Y3HfRh4 [P4/mmm] by DFT (r2SCAN) => CIE L* 71, CIELAB a* 5, b* 11, chroma C* 12
NiLa2CaSr [P4/mmm] by DFT (r2SCAN) => CIE L* 81, CIELAB a* 1, b* 6, chroma C* 6
Ir3NbLa2Ge4 [P-4m2] by DFT (r2SCAN) => CIE L* 74, CIELAB a* 0.00, b* 1, chroma C* 1
PtNi3 [C2/m] by DFT (r2SCAN) => CIE L* 86, CIELAB a* 0.00, b* 3, chroma C* 3
Y5Cu3 [P4/mmm] by DFT (r2SCAN) => CIE L* 78, CIELAB a* 0.00, b* 16, chroma C* 16
Bi2Rh2La [P21/m] by DFT (r2SCAN) => CIE L* 73, CIELAB a* 1, b* 4, chroma C* 4
W3Al4Ge2 [C2] by DFT (r2SCAN) => CIE L* 72, CIELAB a* 2, b* 2, chroma C* 3
Zr3CaN4 [P63/mmc] by DFT (r2SCAN) => CIE L* 75, CIELAB a* 28, b* 50, chroma C* 57
SrCa2Ag6 [P6/mmm] by DFT (r2SCAN) => CIE L* 86, CIELAB a* -2, b* -1, chroma C* 2
Rh2BaSi2 [I4/mmm] by DFT (r2SCAN) => CIE L* 71, CIELAB a* 6, b* 2, chroma C* 7
Pt2MgP [Pnma] by DFT (r2SCAN) => CIE L* 70, CIELAB a* 2, b* -2, chroma C* 3
SnZn2Ag8 [P2/m] by DFT (r2SCAN) => CIE L* 89, CIELAB a* -1, b* 7, chroma C* 7
Zn2FeSc3 [P4/mmm] by DFT (r2SCAN) => CIE L* 71, CIELAB a* 1, b* -4, chroma C* 4
GaPtLa [Pnma] by DFT (r2SCAN) => CIE L* 74, CIELAB a* 3, b* 2, chroma C* 3
LaPd4Zn6 [P-6m2] by DFT (r2SCAN) => CIE L* 89, CIELAB a* 0.00, b* 16, chroma C* 16
AlPd12Sb3 [P4/mmm] by DFT (r2SCAN) => CIE L* 84, CIELAB a* -1, b* 2, chroma C* 2
Zn6Cu5Pt [Immm] by DFT (r2SCAN) => CIE L* 89, CIELAB a* 6, b* 28, chroma C* 28
In2Au5Mg [I4/mmm] by DFT (r2SCAN) => CIE L* 92, CIELAB a* -2, b* 3, chroma C* 4
Cu2Sc2P3 [C2/m] by DFT (r2SCAN) => CIE L* 75, CIELAB a* 0.00, b* 4, chroma C* 4
NbTaGe2As2 [P4mm] by DFT (r2SCAN) => CIE L* 75, CIELAB a* 0.00, b* -2, chroma C* 2
Fe6Ge2N [P4/mmm] by DFT (r2SCAN) => CIE L* 79, CIELAB a* 2, b* 1, chroma C* 2
Sc6RuGa2 [P-62m] by DFT (r2SCAN) => CIE L* 71, CIELAB a* 6, b* -1, chroma C* 6
AgRh2Y3 [P4/mmm] by DFT (r2SCAN) => CIE L* 73, CIELAB a* 7, b* 11, chroma C* 13
LaSc2Mg [P4mm] by DFT (r2SCAN) => CIE L* 82, CIELAB a* 1, b* 0.00, chroma C* 1
PtNi [P-6m2] by DFT (r2SCAN) => CIE L* 87, CIELAB a* 1, b* 5, chroma C* 5
ZrNiS2 [Pnma] by DFT (r2SCAN) => CIE L* 68, CIELAB a* 3, b* 2, chroma C* 4
Cu4Hf2ScGe4 [Immm] by DFT (r2SCAN) => CIE L* 76, CIELAB a* -1, b* 0.00, chroma C* 1
CuTlSe2 [I-42d] by DFT (r2SCAN) => CIE L* 62, CIELAB a* 2, b* 9, chroma C* 9
RuRh6Pt5 [Immm] by DFT (r2SCAN) => CIE L* 91, CIELAB a* 0.00, b* 2, chroma C* 2
Ni3AgSb8 [R-3] by DFT (r2SCAN) => CIE L* 85, CIELAB a* -1, b* 2, chroma C* 2
CuRhY2 [Fm-3m] by DFT (r2SCAN) => CIE L* 70, CIELAB a* 2, b* 0.00, chroma C* 2
Cu9Mg2Ca [P63/mmc] by DFT (r2SCAN) => CIE L* 87, CIELAB a* 3, b* 7, chroma C* 7